First-principles data

At the DFT (PBEsol) level, SiC (P-6m2) shows an elastic constant C33 of 533.9 GPa, an elastic constant C44 of 102.6 GPa, a Poisson's ratio (Voigt–Reuss–Hill average) of 0.188, a longitudinal wave velocity of the polycrystalline aggregate of 11.60 km/s, a v_t (polycrystal) of 7.191 km/s and a Θ_D (elastic) of 1064 K. Experimentally, SiC (3C, F-43m) has a Debye temperature of 1200 K (300 K). Experimentally, SiC (phase not stated) has a transverse speed of sound of 7.49 km/s. Experimentally, SiC (α, P63mc) has a Poisson's ratio of 0.14 (ceramic, sintered) and a longitudinal speed of sound of 12200 m/s (ceramic).